With DFT-r2SCAN, we obtain for tetragonal TaMnIr2 (P4/mmm) a density of 17.40 g/cc, an energy above the convex hull of competing phases of -10 meV/atom, a cohesive energy of the solid of 6.93 eV atom⁻¹ and a N(EF) of 0.53 per eV per atom.
With DFT-r2SCAN, we obtain for orthorhombic BaSi2O2N2 (Pbcn) a density of 4.53 g/cc, an energy above the convex hull of competing phases of -5 meV/atom and a cohesive energy of the solid of 6.09 eV atom⁻¹.
With DFT-r2SCAN, we obtain for monoclinic CaLaMgTaO6 (P2_1) a density of 6.48 g/cc, an energy above the convex hull of competing phases of -26 meV/atom and a cohesive energy of the solid of 6.67 eV atom⁻¹.
Calculations on Li2GeVO5 (P4/nmm) with DFT-r2SCAN yield a density of 3.78 g/cc, an energy above the convex hull of competing phases of 6 meV/atom and a cohesive energy of the solid of 5.19 eV atom⁻¹.
With DFT-r2SCAN, we obtain for Ca5Al2 (R-3m) a density of 1.88 g/cc, an energy above the convex hull of competing phases of 26 meV/atom, a cohesive energy of the solid of 2.68 eV atom⁻¹ and a N(EF) of 0.27 per eV per atom.
Calculations on tetragonal LiAlGeS4 (I-4) with DFT-r2SCAN yield a density of 2.54 g/cc, an energy above the convex hull of competing phases of 9 meV/atom and a cohesive energy of the solid of 3.99 eV atom⁻¹.
Calculations on orthorhombic HfSi (Cmcm) (no spin) with DFT-r2SCAN yield a density of 10.17 g/cc, a cohesive energy of the solid of 6.37 eV atom⁻¹ and a N(EF) of 0.219 per eV per atom. Experiment gives HfSi (FeB type, Pnma) a density of 10.27 g/cm³.
With DFT-r2SCAN, we obtain for orthorhombic Sc4SnS2 (Cmcm) a density of 4.19 g/cc, an energy above the convex hull of competing phases of 19 meV/atom, a cohesive energy of the solid of 5.09 eV atom⁻¹ and a N(EF) of 0.61 per eV per atom.
Calculations on orthorhombic Sc3NiC4 (Immm) with DFT-r2SCAN yield a density of 4.52 g/cc, an energy above the convex hull of competing phases of -11 meV/atom, a cohesive energy of the solid of 6.43 eV atom⁻¹ and a N(EF) of 0.21 per eV per atom.
Calculations on NbP (I41md) with DFT-r2SCAN yield a density of 6.44 g/cc, an energy above the convex hull of competing phases of -166 meV/atom, a cohesive energy of the solid of 6.02 eV atom⁻¹ and a N(EF) of 0.05 per eV per atom. Experiment gives it a density of 6.5 g/cm³ (tetragonal, 298 K).
Calculations on orthorhombic Hf2ZnB2 (Cmmm) with DFT-r2SCAN yield a density of 11.35 g/cc, an energy above the convex hull of competing phases of -8 meV/atom, a cohesive energy of the solid of 6.06 eV atom⁻¹ and a N(EF) of 0.19 per eV per atom.
Calculations on monoclinic Ba2Ti3O8 (C2/c) with r2SCAN+U yield a density of 4.63 g/cc and an energy above the convex hull of competing phases of 62 meV/atom. Experiment gives Ba2Ti3O8 (phase not stated) a density of 5.91 g/cm³.
With DFT-r2SCAN, we obtain for calcite-type BaCO3 a density of 3.84 g/cc and a cohesive energy of the solid of 6.01 eV atom⁻¹. Measurements on BaCO3 (Pnma) find a density of 4.29 g/cm³ (293 K).
Calculations on rhombohedral TlSmS2 (R-3m) with r2SCAN+rVV10 yield a density of 6.48 g/cc and an energy above the convex hull of competing phases of -17 meV/atom.
Calculations on SrCr2O7 (P42/nmc) with r2SCAN+U yield a density of 3.38 g/cc and an energy above the convex hull of competing phases of 9 meV/atom.
Calculations on monoclinic MgCoAs2O7 (C2) with r2SCAN+U yield a density of 4.39 g/cc and an energy above the convex hull of competing phases of 9 meV/atom.
With DFT-r2SCAN, we obtain for cubic Eu3InO (Pm-3m) a density of 7.61 g/cc, an energy above the convex hull of competing phases of -35 meV/atom, a cohesive energy of the solid of 3.88 eV atom⁻¹ and a N(EF) of 1.55 per eV per atom.
With DFT-r2SCAN, we obtain for orthorhombic Zn2GeS4 (Pmn2_1) a density of 3.70 g/cc, an energy above the convex hull of competing phases of 15 meV/atom and a cohesive energy of the solid of 3.38 eV atom⁻¹.
With DFT-r2SCAN, we obtain for cubic HfW3N4 (Pm-3m) a density of 15.56 g/cc, an energy above the convex hull of competing phases of 681 meV/atom, a cohesive energy of the solid of 6.46 eV atom⁻¹ and a N(EF) of 0.59 per eV per atom.
With DFT-r2SCAN, we obtain for cubic NaCaP (F-43m) a density of 2.02 g/cc, an energy above the convex hull of competing phases of -46 meV/atom and a cohesive energy of the solid of 3.18 eV atom⁻¹.
With DFT-r2SCAN, we obtain for GeSiS4 (I-4) a density of 2.71 g/cc and an energy above the convex hull of competing phases of 8 meV/atom.
Calculations on orthorhombic ScTi3N4 (Cmmm) with DFT-r2SCAN yield a density of 5.11 g/cc, an energy above the convex hull of competing phases of 11 meV/atom and a N(EF) of 0.38 per eV per atom.
Calculations on tetragonal Cr3GeN (P-42_1m) with DFT-PBEsol yield a density of 7.45 g/cc and a N(EF) of 0.78 per eV per atom.
Calculations on L12 Fe3Ge with DFT-r2SCAN yield a density of 8.13 g/cc, an energy above the convex hull of competing phases of -18 meV/atom, a cohesive energy of the solid of 4.54 eV atom⁻¹ and a N(EF) of 0.35 per eV per atom.